Simulation summary

Crystal, Case, Method, Remark, Overall ΔE per removed atom [eV]
β-phase ZrF4(100) with a single added ZrF4 unit, "reaction Zr* + 4 F* + HNMe2(g) → ZrF3(NMe2)(g) + HF(g) at the added Zr atom (originally bonded to 6 F), 1.54 nm² slab cell", HSE06-D3(BJ)//r2SCAN+rVV10, r2SCAN+rVV10 missed its lab check on which materials etch, 2.70